Compound	System	Theory	Remark	out-of-plane component of the cation–anion relative polar displacement for cation layer 8 [Å]
polar Pca2_1 Hf₀.₅Zr₀.₅O₂(001) slab between the (110) faces of two tungsten electrodes shorted together	8 cation planes thick, ordered alloy, bcc W strained to fit the film, abrupt single-domain model, polarization counted from cubic fluorite, with Mo in place of all the outermost cations and 1 O added for each outermost cation at its top interface, polarized toward the top interface, planes counted from the interface that the polarization points away from	r2SCAN+rVV10	not checked against measurements	0.25